Computed values

Q: What does ωB97X-D3(BJ) give for gaseous Hf(OSi(NH2)3)(MeCp)(CH3)2?
A: The μ_tot is 2.86 D.

Q: What does r2SCAN+rVV10//rev-vdW-DF2 give for the Si₂H₆* → SiH₃SiH₂* + H* step on Ni/Si-terminated NiSi(111) carrying 1.3 preadsorbed N,N'-diisopropylacetamidinate (iPr-amd) ligands per nm² (1.54 nm² cell, iPr-amd: N,N'-diisopropylacetamidinate) (remark: the same calculation in rev-vdW-DF2 missed its lab check on clean surfaces' barriers; an adsorbed state may be short-lived; the layer rearranges into a higher form than its reference, and a lower one may exist; the barrier may be far too high, as the top wasn't joined to the reactant; no saddle, as the path falls straight to the products)?
A: The barrier along the proposed path, relative to the adsorbed reactant is 0.00 eV.

Q: What does PBEsol (partly with r2SCAN force constants) + T-matrix give for a Li substitutional on Al in alpha-Al₂O₃ (charge state -2) (remark: not checked against measurements; the defect's scattering is probably a little low; a charged defect's resonance can depend on the cell's size)?
A: The minimum resonant phonon-scattering frequency, sharp or broad, from the phase shifts δ(ω) is 8.5 THz.

Task: estimate the optB88-vdW//rev-vdW-DF2 result for the reaction AlH3(N(CH3)3)* → AlH2(N(CH3)3)* + H* on Al-terminated Al3Ti(110) precovered with 17.1 Al per nm² (simulation cell of 1.4 nm² in the surface plane) (remark: the same calculation in rev-vdW-DF2 missed its lab check on clean surfaces' barriers; the saddle has no imaginary mode on a rigid slab).
Answer: Ea from the adsorbed reactant 0.24 eV, ETS relative to the gas-phase reactant -0.62 eV and coverage-induced shift of the transition-state energy from its clean-surface value, both relative to the gas phase 0.65 eV

Q: What does r2SCAN on HSE06 geometries give for a Ga substitutional on Zr adjacent to a Ti substitutional on Zr in monoclinic ZrO₂ (charge 0, spin 1/2, about C1 symmetry, nucleus: O with 1 Ga at 1.99 Å and 3 Zr at 2.22 to 2.40 Å, 2.59 Å from the atom with the most spin) (remark: a lower, rearranged state exists)?
A: The nuclear quadrupole coupling constant of ¹⁷O is -2.75 MHz and the N↑ − N↓ in the atom's Voronoi cell is 0.060 electrons.

Task: estimate the PBEsol on r2SCAN geometries result for Pt in an interstitial position in NbC (Fm-3m, no. 225) (remark: not checked against measurements; the ideal crystal is unstable in this method; it pushes an atom of C off its site).
Answer: heat of solution of Pt from bulk platinum 7.18 eV

Task: estimate the HSE06 ΔSCF result for a Hf atom (bonded to 6 O at 2.06 to 2.23 Å; 1.9 Å from the defect's centre; 1.5 Å into the monoclinic HfO2 from the interface) at an O vacancy (charge +1; spin moment 1 μB; 0.7 Å into the monoclinic HfO2 from the interface) in a stack of monoclinic HfO₂(001) film on an amorphous SiO₂ substrate (remark: atoms' shifts narrowly missed their lab check; one small model of the interface; the mean of any spin-split line; includes a move of the unpaired electrons, which photoemission may not show; the frozen core made Hf's shifts 21% too large in test molecules).
Answer: EB(Hf 4f, with defect) − EB(Hf 4f, same atom without defect) 0.40 eV

Q: What does ωB97M-V/SMD//B3LYP-D4 give for the second intermediate in the aqueous cleavage of the B-O bond of B(OH)2-OSi(OH)3 (a cluster model of borosilicate glass) by water (6 further explicit waters, in pure water, associative path; at this point: adduct)?
A: The B–O(leaving group) Wiberg bond index is 0.76, the intrinsic atomic orbital partial charge on the central boron atom is 0.88 e and the IAO charge on the leaving O is -0.89 e.

Task: estimate the r2SCAN+rVV10 result for the etch step (*O)SiF3 + NF3(g) → *ONF2 + SiF4(g) (NF3 breaking the last Si-O back bond; once the site has reacted with 1 HF) on a-SiO₂ with a surface fluorine concentration of 4.1 at./nm² (scission of the 1.61 Å bond at the Si with starting bonds Si-F 1.56, 1.57, 1.57 Å and Si-O 1.61 Å, in-plane cell area 1.45 nm²) (remark: one patch of a glass that a learned potential made; one site of one small amorphous model; the surface is metastable, as it has a lower form).
Answer: newly formed O–N bond distance in the product state 1.39 Å

Q: What does r2SCAN molecular dynamics give for the recoil ejection of F from the surface of OH-covered amorphous HfO₂ (6.7 nm⁻²) whose OH was then replaced by F at 3.3 nm⁻² (single recoil event of 9.932 eV, F knocked outward at 0° to the surface normal, starting 1.93 Å below the highest atom, 2 F-Hf bonds to the substrate, 1.19 nm² supercell at 0 K) (remark: the fragment may still share charge with the slab where its flight was stopped; a learned potential made the glass)?
A: The surface-normal KE of F (t = 48.13 fs) is 2.62 eV, the surface-normal KE of F (t = 58.63 fs) is 2.30 eV and the surface-normal KE of F (t = 69.13 fs) is 2.09 eV.

Task: estimate the r2SCAN on HSE06 geometries result for a F substitutional on O adjacent to the O vacancy in hexagonal La₂O₃ (P-3m1, no. 164) (charge -2, spin 3/2, on the O site with 6 La at a mean 2.73 Å and the O site with 4 La at a mean 2.39 Å, about Cs symmetry, nucleus: F with 6 La at 2.64 to 2.96 Å and 1 O at 2.97 Å, part of the defect, 2.91 Å from the atom with the most spin) (remark: the ground state is unsure).
Answer: N↑ − N↓ in the atom's Voronoi cell 0.072 electrons

Task: estimate the harmonic transition-state theory on rev-vdW-DF2 result for HCHO* → CH₂* + O* on Cp-precovered Rh(111) (1.9 Cp/nm²) (simulation cell of 1.57 nm² in the surface plane) (remark: this method missed its lab check on clean surfaces' barriers).
Answer: log10 of the forward rate constant in s⁻¹ at 200 °C 2.1, log10 of the forward rate constant in s⁻¹ at 300 °C 4.0, log10 of the forward rate constant in s⁻¹ at 400 °C 5.4 and log10(k_rev/s⁻¹) at 300 °C, per site at unit coverages 0.8

Task: estimate the r2SCAN+rVV10//rev-vdW-DF2 result for SiH₃/Mo(110) with 2.3 acac nm⁻² preadsorbed (1.75 nm² cell, acac: acetylacetonate) (remark: the same calculation in rev-vdW-DF2 missed its lab check on clean surfaces; the layer has a lower arrangement that the search missed).
Answer: formation energy relative to SiH₄(g) and H₂(g) -2.22 eV

Task: estimate the r2SCAN + harmonic transition-state theory result for a single C atom inserted into amorphous Ta₂N (averaged over cells, tunneling neglected) (remark: not checked against measurements; a most stable site has a host atom moved to another place, and a lower one may have been missed; an unconverged hop may be higher; for H in metallic glasses such barriers are mostly above the measured ones; a learned potential made the glass; may be off by several orders of magnitude).
Answer: log10 of the diffusion coefficient in m²/s at 25 °C -52.8, log10 of the diffusion coefficient in m²/s at 100 °C -43.5 and log10 of the diffusion coefficient in m²/s at 400 °C -27.0

Task: estimate the optB88-vdW//rev-vdW-DF2 result for Si₂H₆(ads) on Si-terminated t-MoSi₂(112) (F precoverage = 16.9 nm⁻²) (simulation cell of 1.24 nm² in the surface plane) (remark: the same calculation in rev-vdW-DF2 missed its lab check on clean surfaces; the surface itself rearranges; the layer has a lower arrangement that the search missed; may include a further rebuilding of the surface).
Answer: adsorption energy ΔE_ads (exothermic negative) -0.43 eV and weakening of adsorption relative to the clean surface (positive if weaker) 0.03 eV

Q: What does G0W0@ωB97X-D3(BJ)//ωB97X-D3(BJ) give for gaseous i-C3F7CN (name: heptafluoroisobutyronitrile)?
A: The ionization energy of occupied level 7, counted from the highest, degenerate levels grouped is 16.8 eV, the ionization energy of occupied level 8, counted from the highest, degenerate levels grouped is 17.2 eV, the ionization energy of occupied level 9, counted from the highest, degenerate levels grouped is 17.6 eV and the ionization energy of occupied level 10, counted from the highest, degenerate levels grouped is 18.1 eV.